Computed values

underdense amorphous InGaZnO4 of density 5.53 g/cm³, O atom (bonded to 2 In, 1 Ga and 1 Zn at 1.88 to 2.26 Å), sample 5, generated by quenching, no defect introduced by LAK on r²SCAN geometries (remark: such values missed their lab check; a learned potential made the glass; the sign means little, as η is near 1) -> quadrupole coupling C_Q of ¹⁷O 2.86 MHz